Simulation summary

Task: estimate the r2SCAN+D3(BJ)-ATM result for tetragonal francium cesium hydride (Fr2CsH3) [I4/mmm].
Answer: softest optical mode frequency at q = 0 (negative if unstable) 21.61 cm-1, mean electronic dielectric constant ε_∞ 3.117, isotropically averaged refractive index n(λ → ∞) 1.765 and optical birefringence (extraordinary minus ordinary) -0.001

Q: What does HSE06 give for pyrite-type tin(IV) oxide (under uniaxial strain of +0.5% in the [111] direction)?
A: The calculated lowest direct band-gap energy E_dir is 2.743 eV, the total energy per atom referenced to zero strain is 0.273 meV atom⁻¹ and the uniaxial stress (+ tensile, − compressive) is 1.599 GPa.
In the lab, unstrained SnO2 (tetragonal, P42/mnm) shows a band gap of 3.6 eV.

Task: estimate the PET-OMat-S (machine-learned potential) result for tetragonal BeNaAgSiSe4 [I-4].
Answer: K_0 44 GPa

Q: What does HISS give for Mg3ZnSe3Te [Pm]?
A: The electron effective mass m* is 0.19 m0.

Q: What does WC give for monoclinic cobalt nickel telluride (CoNiTe4) [P21/c]?
A: The electronic DOS in a window of about ±0.4 eV centered on the Fermi energy is 0.658 states/eV per atom.

Task: estimate the TPSS result for cubic ordered Sc3Si0.5Ge0.5C [Fm-3m].
Answer: calculated band gap 0.00 eV

Q: What does GFN1-xTB (tight binding) give for Ga5NP3As [Imm2]?
A: The atomic volume is 20.7 Å³ per atom.

Task: estimate the PET-OMAD-S (machine-learned potential) result for α-GeTe [R3m] (+2.25% shear strain between [0001] and [1-100]).
Answer: total energy per atom referenced to zero strain 1.788 meV atom⁻¹ and τ 0.927 GPa

Q: What does MACE-MPA-0 (machine-learned potential) give for Rb2Ag2TiSe4 [C222] (remark: without LO-TO splitting)?
A: The highest Γ-point phonon frequency is 288 cm-1.

Task: estimate the HSE12 result for cubic intermetallic LiAgZnIn [F-43m].
Answer: elastic tensor component C44 52.37 GPa and ν_VRH 0.347

Task: estimate the r²SCAN result for orthorhombic intermetallic Sr2Pd2Ag [Immm].
Answer: longest Ag–X distance (X = first-shell neighbor) 2.781 Å

Q: What does r²SCAN give for rhombohedral ordered Mg0.5Hg0.5Se0.75Te0.25 [R3m]?
A: The electron effective mass m* is 0.06 m0.

Q: What does SevenNet-l3i5 (machine-learned potential) give for NaLuAs2O6 [R3]?
A: The softest optical mode frequency at q = 0 (negative if unstable) is -36.26 cm-1.

Q: What does HSE06 give for orthorhombic PbGe2Si5 [Pmm2] (remark: without LO-TO splitting)?
A: The highest Γ-point phonon frequency is 473 cm-1.

Q: What does HSE03 give for W2MoGeC4 [P3m1] (+0.5% biaxial strain in the (11-20) plane)?
A: The calculated band gap is 0.00 eV.

Q: What does PBEsol give for triclinic Na2YLiI5Br [P1]?
A: The ε(0) is 7.5.